DFT-r2SCAN run on Ca3Cu4Si4(017) slab [Immm] finished: work function φ = 3.76 eV
DFT-HSE06 run on Li5NbO5 [C2/m] finished: enthalpy of formation = -2.35 eV/atom
DFT-r2SCAN run on Sc2Zr5O13 [R3] finished: enthalpy of formation = -3.73 eV/atom
r²SCAN with independent particles and r²SCAN's gap, where absorption reaches 1 per μm run on zinc orthogermanate [R-3], gap: own, wavelength: 589, thickness: 500 finished: photon energy at which the absorption coefficient reaches 1 μm⁻¹ = 2.80 eV
DD-RSH-CAM with spin-orbit coupling run on Li2Sn2Se3 [C2/c] finished: calculated band gap E_g = 0.91 eV
r²SCAN+rVV10 run on Na4PbBi3(221) slab [Pmma] finished: work function φ = 3.28 eV
DFT-HSE06 run on TlAs3O8 [P-3] finished: calculated E_g^dir = 4.94 eV, calculated band gap with SOC = 3.92 eV, D_calc = 5.08 g/cc, energy relative to competing phases = -2 meV per atom
Boltzmann equation in r²SCAN+rVV10, with Br's mass set to 16 run on Ba8P5Br [I-4], temperature: 300, mass of: Br, mass: 16.0 finished: r2SCAN Boltzmann-transport lattice thermal conductivity κ_lat at 300 K, averaged over x, y and z, with the mass of one element artificially changed = 1.37 W/m·K, largest eigenvalue of κ_lat (r2SCAN, phonon BTE, T = 300 K, one element's mass altered) = 1.44 W/m·K, lattice thermal conductivity along the least conductive direction at 300 K (BTE, r2SCAN, one element's atomic mass modified) = 1.34 W/m·K, κ_lat anisotropy ratio (max/min) at 300 K from the r2SCAN phonon BTE with mass substitution on a single element = 1.08, direction-averaged κ_L at 300 K without isotope scattering (r2SCAN phonon BTE, modified atomic mass for one element) = 1.37 W/m·K, average phonon linewidth-to-frequency ratio at 300 K from the r2SCAN Boltzmann transport equation with the mass of one element modified = 3.18 %